{"formula": "monoclinic Mg₃ScRu₂Ir₂Zn₄", "sg": "Cm", "xc": "DFT-PBEsol", "heat of formation [eV atom⁻¹]": -0.24}
{"formula": "rhombohedral TlInB₂O₆", "sg": "R3̄", "xc": "DFT (LDA)", "remark": "doubtful: it includes the strain energy of another functional's geometry", "heat of formation [eV atom⁻¹]": -2.03}